First-principles data

Calculations on the reaction O-H* + Ru(tmm)(CO)3 → O-Ru(CO)3(tmm·H)* (Ru(tmm)(CO)3 = tricarbonyl(trimethylenemethane)ruthenium) at a full inhibitor layer of 3-hexyne (bound by hexyne + H* → C6H11*; 2.5 per nm²), less one molecule per cell, on a-HfO2 (6.7 OH/nm²) (surface cell area 1.19 nm², p = 10 Pa) with transition-state theory on rev-vdW-DF2//r2SCAN+rVV10 (remark: not checked against measurements; from a constrained structure, not a true saddle; one patch of a glass that a learned potential made; the product can fall back, so it assumes a further step that takes 1 s; the true top may be higher; with estimated vibrations) yield a log10 of net reaction events per site per second at 150 °C, disregarding competing reactions of -15.1, a log10 of net reaction events per site per second at 250 °C, disregarding competing reactions of -15.0 and a log10 of net reaction events per site per second at 350 °C, disregarding competing reactions of -14.9.
Calculations on the reaction OH* + BuCCH → C6H9* + H2O (BuCCH = 1-hexyne) on a-Al2O3 (7.2 OH/nm²) (surface cell area 1.11 nm², p = 10 Pa) with transition-state theory on ωB97M-V//r2SCAN+rVV10 (remark: r2SCAN+rVV10 missed its lab check on sticking probabilities; includes a surface proton's move; one patch of a glass that a learned potential made; the slab has a lower form) yield a log10 of net reaction events per site per second at 150 °C, disregarding competing reactions of -11.9, a log10 of net reaction events per site per second at 250 °C, disregarding competing reactions of -9.3, a log10 of net reaction events per site per second at 350 °C, disregarding competing reactions of -7.5 and a log10 of net reaction events per site per second at 450 °C, disregarding competing reactions of -6.2.
With transition-state theory on HSE06-D3(BJ)//r2SCAN+rVV10, we obtain for the reaction Ru(CO)3(tmm·H)* + H2 → RuH(CO)3* + tmm·H2 on O-bound Ru(CO)3(TMM·H) complex from the reaction of Ru(TMM)(CO)3 (TMM = trimethylenemethane) with surface O-H on amorphous Ta2O5 having 4.7 OH per nm² (surface cell area 1.27 nm², p = 10 Pa) (remark: not checked against measurements; one patch of a glass that a learned potential made; the slab has a lower form; with estimated vibrations) a log10 of net reaction events per site per second at 150 °C, disregarding competing reactions of -9.8, a log10 of net reaction events per site per second at 250 °C, disregarding competing reactions of -7.4, a log10 of net reaction events per site per second at 350 °C, disregarding competing reactions of -5.8 and a log10 of net reaction events per site per second at 450 °C, disregarding competing reactions of -4.6.
With transition-state theory on rev-vdW-DF2//r2SCAN+rVV10, we obtain for the reaction [CHO2]* + Hf(NMe2)4 → NMe2* + [CHO2]Hf(NMe2)3 (Hf(NMe2)4 = tetrakis(dimethylamido)hafnium) at a full inhibitor layer of HCOOH (bound by HCOOH + OH* → CHO2* + H2O; 4.1 per nm²) on a-SiO2 (4.1 OH/nm²) (surface cell area 1.45 nm², p = 10 Pa) (remark: not checked against measurements; an unconfirmed saddle; one patch of a glass that a learned potential made; the slab has a lower form; with estimated vibrations) a log10 of net reaction events per site per second at 150 °C, disregarding competing reactions of -12.1, a log10 of net reaction events per site per second at 250 °C, disregarding competing reactions of -10.8 and a log10 of net reaction events per site per second at 350 °C, disregarding competing reactions of -9.9.